Computed values

SrCaCl2Br2 (P-1) by OFR2 → ΔE<sub>f</sub> -2.5 eV atom⁻¹
Cd2Zn3S3Se2 (R3m) by vdW-DF3-opt2 → ΔE<sub>f</sub> -0.7 eV atom⁻¹